Computed values

Compound, Symmetry, System, Functional, Remark, top zone-centre optical mode [1/cm]
ZrInSn, Cmcm, -, SevenNet-0 (machine-learned potential), without LO-TO splitting, 151
HfWSe2Te2, P3m1, -, r2SCAN+rVV10, without LO-TO splitting, 259
AgZnAsO4, I-4, +0.75% biaxial strain in the (001) plane, DFT-r2SCAN, without LO-TO splitting, 829
LiScTe2, P-3m1, -, PET-OMAD-S (machine-learned potential), without LO-TO splitting, 314
lanthanum(III) selenide, C2/m, -, DFT-PBEsol, without LO-TO splitting, 177
Ti2W2C3, C2/m, -, DFT-HSE06, without LO-TO splitting, 780
Pt2Mo-type VNi2, Immm, +1.6% biaxial strain in the (010) plane, MEAM (force field), doubtful: it relaxed to a cell whose proportions differ from the given one's by over 8%; without LO-TO splitting, 356
WCo3Al2, P4/mmm, -0.75% biaxial strain in the (001) plane, DFT-HSE06, without LO-TO splitting, 434